First-principles data

orthorhombic ZrTiTa₂Si₈ (space group Pmm2), Hf_Ta (site 2 of 2), 1 in 8
functional: r2SCAN meta-GGA
unit-cell parameter a: 3.577 angstrom
b-axis lattice constant: 3.600 angstrom
unit-cell edge length c: 14.16 angstrom
mean dopant-site bond length (CN = 10): 2.743 angstrom
lattice volume change on a per-atom basis: 0.509 %

tetragonal YNiZnSi₂ (space group I-4m2)
functional: r2SCAN meta-GGA
unit-cell parameter a: 3.946 angstrom
unit-cell edge length c: 10.06 angstrom

NaZr2TiF11 (space group C2/m), O substituting for F (site 1 of 5), 1 in 22
functional: r2SCAN meta-GGA
unit-cell parameter a: 9.150 angstrom
b-axis lattice constant: 6.822 angstrom
unit-cell edge length c: 7.685 angstrom
mean dopant-site bond length (CN = 2): 1.935 angstrom
lattice volume change on a per-atom basis: -1.899 %

orthorhombic FeCo₂PtNi₄ (space group Pmmm)
functional: r2SCAN meta-GGA
unit-cell parameter a: 3.586 angstrom
b-axis lattice constant: 3.653 angstrom
unit-cell edge length c: 6.995 angstrom

monoclinic Fe₁₁Si (space group C2/m), Co_Fe (site 1 of 5), 1 in 33
functional: r2SCAN meta-GGA
unit-cell parameter a: 4.027 angstrom
b-axis lattice constant: 12.09 angstrom
unit-cell edge length c: 5.697 angstrom
mean dopant-site bond length (CN = 8): 2.449 angstrom
lattice volume change on a per-atom basis: -0.222 %

KLi2LuSb2 (space group P-3m1), Mg substituting for Li, 1 in 18
functional: r2SCAN meta-GGA
unit-cell parameter a: 4.642 angstrom
unit-cell edge length c: 8.637 angstrom
mean dopant-site bond length (CN = 3): 2.751 angstrom
lattice volume change on a per-atom basis: 0.453 %

cubic uranium monoantimonide (USb) (space group Pm-3m), P_Sb, 1 in 16
functional: DFT (PBEsol)
unit-cell parameter a: 3.648 angstrom
mean dopant-site bond length (CN = 8): 3.017 angstrom
lattice volume change on a per-atom basis: -1.468 %

monoclinic Nb₅Ru (space group C2/m), Mo_Nb (site 1 of 3), 1 in 20
functional: DFT (PBEsol)
unit-cell parameter a: 4.576 angstrom
b-axis lattice constant: 13.60 angstrom
unit-cell edge length c: 3.206 angstrom
mean dopant-site bond length (CN = 8): 2.759 angstrom
lattice volume change on a per-atom basis: -0.506 %